With HSE06 hybrid DFT, we obtain for a vacancy of Mg in MgO in Fm-3m (charge 0, spin 1, about D4h symmetry, nucleus: Mg with 6 O at 2.04 to 2.14 Å, 2.14 Å from the atom with the most spin, mean of 8 alike) (remark: HSE06, which gave the structure, may spread the hole too far; the isotropic part lacks core polarization) a ²⁵Mg Fermi contact term a_iso of 1.14 MHz and a ²⁵Mg axial hyperfine parameter b (A∥ = a + 2b) of -0.11 MHz.